DFT results

Calculations on rhombohedral NiPdSi4 (R-3m) with PET-OMat-S (machine-learned potential) (remark: doubtful: it relaxed to a cell whose proportions differ from the given one's by over 8%) yield a mean atomic volume of 14.8 Å3/atom.